Compound; Space group; Case; Theory; Remark; Formation energy with Fermi level in mid gap [eV]
Hg₂Ge₂AsP₃; #5; O-on-P substitution (OP), 4c position, (x, y, z) = (0.25, 0.24, 0.28), growth chemical potentials minimizing the defect's E_form; r2SCAN with HSE06 band edges; -; 1.64
magnesium mercury selenide MgHgSe₂; #156; Li-on-Hg substitution (LiHg), at the chemical potential limit most favorable to the defect; r2SCAN+rVV10 with HSE06 band edges; further charges may be stable; 0.29